Formula & Symmetry & System & Functional & Result \\
\hline
ordered Sn$_{0.5}$Si$_{0.5}$O$_{2}$ & C2 & - & HSE06 & calculated band gap 4.3 eV \\
diamond-cubic Ge & Fd-3m & (111) surface, 6.7 Å film, hydrogen-capped & HSE06 & ionization energy 5.0 eV \\